DFT (r2SCAN) predicts that tetragonal SrCoIrB2 [I-4m2, No. 119] has an average QTAIM charge of Sr of 1.41 e, an average QTAIM charge of Co of 0.05 e, an average QTAIM charge of Ir of -0.94 e and an average QTAIM charge of B of -0.25 e.
r²SCAN+rVV10 predicts that rhombohedral GaNb4Te8 [R3m, No. 160] has an average QTAIM charge of Ga of 0.66 e, an average QTAIM charge of Nb of 1.14 e and an average QTAIM charge of Te of -0.65 e.